Within r2SCAN on r2SCAN+rVV10 geometries, an O atom (bonded to C and Ru; O-C 1.25 Å, O-Ru 2.11 Å) of intact adsorbed Ru(acac)3 on clean Ru(0001) (at a coverage of 0.63/nm²) (remark: partly dissociated, with a bond stretched by over 18%) is found to have a Bader charge of O (ground state) of -1.19 e, a Bader charge of O (with the core hole, counting its charge) of -0.74 e and an adsorbate's gain of Bader electrons with the core hole (which overstates the charge transfer) of 0.82.
The band of the O-H stretch of hydrogen-bonded OH bonded to Si (the higher in wavenumber of 2 such; one mode per cell) at the reacting site after the step O-H* + Hf(OiPr)4 → O-Hf(OiPr)3* + iPrOH on α-cristobalite SiO2(101) with 4.9 single silanols per nm² (1.6 nm² cell) was studied in DFT (PBEsol) (remark: not checked against measurements; another conformer than in r2SCAN+rVV10; the product may have lower forms), where its infrared intensity (per cell, field normal to the surface) equals 240 km/mol.